Computed values

Ag₂NO₃Cl in Pnma by BSE on r2SCAN → linear dichroism of the O K edge 4.10 Mb, depth of the O K edge's first peak under the conduction band by the Bethe-Salpeter equation 3.0 eV
defect chalcopyrite Ga₂ZnTe₄ by DFT-r2SCAN → electronic permittivity 8.93, lowest optical vibration at Γ 62 cm⁻¹, highest vibration at Γ, with the longitudinal shift 222 cm⁻¹, mean frequency of the polar vibrations 148 cm⁻¹